Simulation summary

At the DFT-PBEsol level, Mg₃PdAl₃Ge₂(101̄0) (space group P6̄2m) (film 11.7 angstroms in thickness) shows a work function φ of 3.89 eV.

According to DFT (LDA), an atomically thin sheet of Hf₂Ti₂Se₇Te (space group Pm) (2-layer slab) (remark: doubtful) has a work function φ of 5.50 eV.

According to DFT-r2SCAN, WP₄(001) (space group C2/c) (film 8.1 angstroms in thickness) has a work function φ of 5.01 eV.

According to DFT-r2SCAN, the (11-20) surface of BaRh2In (space group R-3m) (6.9 Å film) has a work function φ of 3.34 eV.